First-principles data

At the r²SCAN+rVV10 level, a gain peak (mostly the symmetric B-H stretch of BH2 bonded to two Si) in the infrared difference spectrum (after less before, reacting groups only, field normal to the surface, 20 cm-1 line width) of the step B2H6(g) → BH3* + BH3(g) (at the two atoms of one dimer (bare Si and bare Si)) on otherwise H-covered Si(001)-2×1 (2.4 nm² cell) (remark: the product may have lower forms) shows a harmonic frequency of 2513 1/cm.